Calculated properties

## hafnium dioxide (HfO2) (space group Pca2_1), C_O-Y_Hf complex, charge 0, spin 1/2, on the O site with 4 Hf at a mean 2.18 Å, about C1 symmetry, nucleus: Hf with 6 O at 2.06 to 2.24 Å and 1 C at 2.38 Å, 2.38 Å from the atom with the most spin
PBEsol on HSE06 geometries results
remark: the electron may be partly the host's own; the isotropic part lacks core polarization
¹⁷⁷Hf Fermi contact hyperfine interaction: 66.6 MHz
¹⁷⁷Hf anisotropic hyperfine parameter b (A∥ = a + 2b): 6.83 MHz

## ordered Hf0.5Zr0.5O2 (space group Pc), C_O-Si_Hf complex, polar orthorhombic phase, Hf and Zr in alternate (001) planes, charge +1, spin 1/2, on the O site with 2 Hf and 1 Zr at a mean 2.11 Å, about C1 symmetry, nucleus: Hf with 7 O at 2.09 to 2.24 Å, 3.11 Å from the atom with the most spin
PBEsol on HSE06 geometries results
remark: the isotropic part lacks core polarization
¹⁷⁷Hf Fermi contact hyperfine interaction: 27.7 MHz
¹⁷⁷Hf anisotropic hyperfine parameter b (A∥ = a + 2b): 1.56 MHz